Calculated properties

Calculations on MgAg5S4 (Immm) with r2SCAN meta-GGA yield a plasma frequency of 2.66 eV, an RMS Fermi velocity of 3.71 ×10⁵ m/s, a ρ0 × λ of 28.0 ×10⁻¹⁶ Ω m², a lowest Drude plasma frequency of 2.08 eV, a ħω_p (max) of 3.33 eV and a figure of merit ρλ along the optimal transport axis of 19.3 ×10⁻¹⁶ Ω m².
With r2SCAN+rVV10, we obtain for SnZnAs2 (R3m) an interband part of Im ε(ω) at a photon energy of 0.5 eV of 2.6, an interband part of Im ε(ω) at a photon energy of 0.75 eV of 2.5, an interband part of Im ε(ω) at a photon energy of 1 eV of 3.4, an interband part of Im ε(ω) at a photon energy of 1.25 eV of 5.9, an interband part of Im ε(ω) at a photon energy of 1.5 eV of 7.7 and an interband part of Im ε(ω) at a photon energy of 2 eV of 8.0.